Calculated properties

At the DFT-r2SCAN level, MgGa₂SiP₄ (Pmn2₁) shows a volume per atom of 20.6 Å³/atom.